Calculated properties

When a (100)-oriented surface of lautite (CuAsS) in Pnma (d$_{slab}$ = 22.9 Å) is calculated with DFT (r2SCAN) (remark: doubtful: it includes the strain energy of another functional's geometry), the specific surface energy is 0.44 J m-2.
When CaYAsS in P4/mmm is calculated with DFT (PBEsol), the formation enthalpy is -1.85 eV per atom.
We ran PBE+D3(BJ) on a (110)-oriented surface of Na$_2$BrCl in P4/mmm (d$_{slab}$ = 11.5 Å) and found that its E$_{vac}$ − E$_{CBM}$ is 1.89 eV.
We ran DFT (PBE) on the (001) surface of scheelite-type PbWO4 in I41/a (6.0 Å film) and found that its specific surface energy is 0.26 J m-2.